When NaSbO3 (R-3) is measured, the band gap is 3.6 eV (ilmenite). At the HSE06 hybrid DFT level, ilmenite NaSbO₃ (R-3) shows a calculated Eg (direct) of 4.86 eV.
Experimentally, FeP2 (Pnnm) has a density of 5.107 g/cm³ (loellingite, 298 K). According to r2SCAN meta-GGA, zuktamrurite (FeP₂) has a density of 5.19 g/cc, an energy above the convex hull of competing phases of -37 meV atom⁻¹ and an atomization energy per atom of 4.25 eV/atom.
According to HSE06 hybrid DFT, Na₄TiO₄ (P-1) has a calculated electronic band gap of 4.9 eV.
According to HSE06 hybrid DFT, Cu₂CdGeTe₃Se (Cm) has a calculated electronic band gap of 0.7 eV.
At the r2SCAN+U level, ZnNi₂O₄ (I4₁/a) shows a largest local moment of 1.00 μB, a μ_0M_s of 0.34 T and an energetic preference for ferromagnetism over the lowest-lying alternative ordering of 8 meV per magnetic atom.
At the r2SCAN+rVV10 level, the (102) surface of Hg₄TeSeS₂ (I-42m) shows an E_surf of 0.3 J/m2.
According to r2SCAN meta-GGA, Sr₂CaLa₂Zr₃O₁₂ (P1) has a density of 5.59 g/cc, an energy above the convex hull of competing phases of 24 meV atom⁻¹ and an atomization energy per atom of 6.82 eV/atom.
According to linear response in r2SCAN, Ti₂TaAlC₂ (P6₃/mmc) has a λ of 0.25.